Calculated properties

With r2SCAN, we obtain for Li2HgBr4 (Aem2, No. 39) a theoretical band-gap energy of 2.4 eV.
Calculations on Sc2CoGa (P4/mmm, No. 123) with PBEsol yield a lowest q = 0 optical phonon frequency ν_opt (minus sign if imaginary) of 131.2 cm^-1.